First-principles data

Calculations on an interstitial H atom (H_i) in α-titanium (space group No. 194) (at the energy minimum of the migration path) with RPBE (remark: a rival form or path lies close; the same calculation in PBEsol missed its lab check) yield an Ω_rel of 1.7 Å3.

Calculations on Ag on Ti's site in C54 TiSi2 (space group Fddd) with r²SCAN (remark: not checked against measurements) yield an Ω_rel of 4.6 Å3, a rate of change of formation energy with (001) in-plane biaxial tensile strain of -57 meV/% and a slope of defect formation energy vs. axial tensile strain, uniaxial stress in the [100] direction of 5 meV/%.